DFT results

[rev-vdW-DF2] Q³ α-cristobalite SiO₂(101) surface (4.9 SiOH nm⁻²), band of the O-H stretch of weakly hydrogen-bonded OH bonded to Si (the higher in wavenumber of 2 such; 2 modes per cell) at the reacting site before the step O-SiMe3* + HfCl4 → O-HfCl3* + SiMe3Cl (earlier: SiMe3(NMe2) binds at O-H and loses NMe2 as HNMe2), A_cell = 1.6 nm²: average length of the stretching bonds = 0.977 Å